DFT results

compound & symmetry & case & theory & remark & result \\
\hline
CdZn$_4$S$_2$Te$_3$ & R3m, no. 160 & -1.6% biaxial strain in the (10-10) plane & PBEsol & without LO-TO splitting & highest phonon wavenumber at q = 0 (without LO–TO splitting) 327 cm⁻¹ \\
Nb2VW & Fm-3m & - & HSE06 & - & average DOS within approximately ±0.2 eV of the Fermi level 1.048 states/eV per atom; average Fermi velocity 6.022 10⁵ m/s \\
Sc2H2O2SeS & Pm & - & SevenNet-0 (machine-learned potential) & - & cell volume per atom 15.9 Å3/atom \\
NaTlSe$_2$S & Cm, no. 8 & - & WC & - & heat of formation -0.39 eV atom⁻¹ \\
YInN2 & P3m1 & - & PET-OMat-S (machine-learned potential) & without LO-TO splitting & highest phonon wavenumber at q = 0 (without LO–TO splitting) 520 cm⁻¹ \\
Ag2HgSnS3Se & Cm & - & evGW0@r2SCAN & - & computed electronic band gap 0.62 eV \\
KRb2YI6 & R-3 & - & LAK & - & heat of formation -1.83 eV atom⁻¹ \\
ordered Ge$_{0.125}$Si$_{0.875}$ & P3m1, no. 156 & - & HSE06 & - & computed electronic band gap 0.98 eV \\